{"compound": "oxygen interstitial near the heterointerface of an amorphous Al2O3 film on amorphous InGa3Zn2O8", "system": "1.2 Å into the amorphous Al2O3 from interface 2, bonded to 1 Ga + 1 O + 1 Zn at charge +2, bonded to 2 Al + 1 Zn at charge -2", "method": "DFT-r2SCAN", "remark": "one site in one model; a metastable level in HSE06; the glass itself may hold the carrier; includes a wider rearrangement of the stack; not converged with the cell's size; the same calculation in HSE06 missed its lab check", "defect level (-1/-2) above E_V of a-InGa3Zn2O8 [eV]": 1.07}
{"compound": "O-vacancy defect near the interface of an amorphous HfO2 film on amorphous InGa3Zn2O8", "system": "at a depth of 1.4 Å in amorphous InGa3Zn2O8 from interface 1, with 2 Ga and 1 Hf nearest neighbors", "method": "DFT-HSE06", "remark": "one site in one model; one charge is only metastable; the glass itself may hold the carrier; includes a wider rearrangement of the stack; not converged with the cell's size; a lower structure may be missing; this method missed its lab check", "defect level (+2/0) above E_V of a-InGa3Zn2O8 [eV]": 3.16, "CTL (+2/0) depth below the a-InGa3Zn2O8 CBM [eV]": -0.30, "defect level (+2/0) above E_V of a-HfO2 [eV]": 2.64, "CTL (+2/0) depth below the a-HfO2 CBM [eV]": 2.92}